Computed values

a Ga vacancy near the interface of SiO2 on the polar faces of Al0.25Ga0.75N (3.9 Å into the Al0.25Ga0.75N from interface 2, the N face, (000-1), of Al0.25Ga0.75N against SiO2, at a site bonded to 4 N) was studied in r2SCAN meta-GGA (remark: one site in one model; a metastable level in HSE06; the defect moves or rebonds away from this site; a broken-symmetry spin state; the same calculation in HSE06 missed its lab check), where its defect transition level (+2/+1) above EV of Al0.25Ga0.75N equals 0.98 eV.
a vacant Al site near the interface of Si3N4 on both polar faces of Al0.25Ga0.75N (Al0.25Ga0.75N side of interface 1 (metal face (0001), against Si3N4), 5.8 Å deep, coordinated by 4 N) was studied in r2SCAN meta-GGA (remark: one site in one model; one charge is only metastable; a broken-symmetry spin state; the same calculation in HSE06 missed its lab check), where its defect transition level (+1/0) above EV of Al0.25Ga0.75N equals -0.54 eV.